Simulation summary

1. Ca4SnSiO8 (Cmmm): r2SCAN+rVV10 theoretical band gap 4.3 eV